Computed values

At the r²SCAN level, LaNi4Si (Cmmm) shows a bare conduction-electron plasma energy E$_p$ of 3.89 eV, a minimum Drude plasma frequency over polarization directions of 3.29 eV, a lowest plasmon excitation energy of 15.04 eV, a −Re(ε)/Im(ε) at a wavelength of 633 nm of 0.38, a fraction of incident sunlight absorbed by an opaque specimen of 36 % and a daylight transmittance of a 10 nm film of 27 %.

According to r²SCAN, intermetallic Y$_6$MnAl$_2$ (P$\bar{6}$2m) has a magnitude of the Al quadrupole coupling constant of 12.3 MHz and a highest-frequency Al NQR line of 3.69 MHz.